Crystal; Space group; Case; lab value; Method; Remark; Electron affinity χ [eV]
GeBiInTe4; R3m; ultrathin sheet, 2 layers; -; DFT (PBE); doubtful; 4.55
SnS; -; sheet; -; DFT (PBEsol); -; 3.17
(11-20)-oriented In2CS surface; R3m; 5.7 Å film; -; DFT-LDA; -; 4.61
SnSSe; P3m1; ultrathin sheet, 5 layers; -; DFT-LDA; doubtful; 5.86
(010)-oriented ordered In0.25Ga0.75P0.5As0.5 surface; Cm; 6.0 Å film; -; DFT (PBEsol); -; 4.85
ordered Hf0.25Zr0.75S0.5SeTe0.5; -; ultrathin sheet; -; HSEsol; -; 4.89
Sb2Se3; Pnma; sheet, 2 layers; Sb2Se3 (Pnma): electron affinity = 4.15 eV; PBE+D3(BJ); -; 4.22
MoSSe; P63mc; ultrathin sheet, 3 layers; -; PBE+D3(BJ); doubtful; 5.56